Simulation summary

| Formula | Symmetry | Case | Functional | Average outward displacement of the defect's nearest neighbors [Å] | max. displacement of host atoms [Å] |
|---|---|---|---|---|---|
| trigonal ordered W0.5Mo0.5Se1.5Te0.5 | P3m1 | neutral W vacancy (VW), supercell size: 24 atoms | PBE+D3(BJ) | -0.006 | 0.081 |
| NbPt2Si3 | Pmc21 | neutral Si vacancy (next to 4 Nb and 2 Pt), 24-atom cell | DFT (r2SCAN) | -0.033 | 0.155 |
| MgZn5O6 | Cm | neutral O vacancy (site 3 of 6), 36-atom cell | DFT (PBE) | -0.187 | 0.215 |
| C15 ScAl2 | Fd-3m | neutral Al vacancy (VAl), supercell size: 24 atoms | DFT (PBEsol) | -0.100 | 0.111 |
| monoclinic In2Al5P6As | Cm | neutral In-on-Al antisite (InAl) (site 1 of 5), supercell size: 42 atoms | DFT (PBEsol) | 0.138 | 0.148 |
| orthorhombic WGeSi | Fmm2 | neutral Si-on-Ge antisite (SiGe) (next to 1 Ge, 4 Si and 5 W), supercell size: 27 atoms | DFT (PBE) | -0.026 | 0.035 |
| perovskite BaZrS3 | Pnma | neutral Ba vacancy, 40-atom cell | DFT (r2SCAN) | 0.056 | 0.113 |
| rhombohedral HfTaC2 | R-3m | neutral Ta vacancy (VTa), supercell size: 28 atoms | DFT (PBE) | 0.098 | 0.107 |